crystal; symmetry; theory; remark; volume per atom [Å^3/atom]
triclinic Nb3VO10; P1; DFT (PBEsol); doubtful: it relaxed to a cell whose proportions differ from the given one's by over 8%; 13.4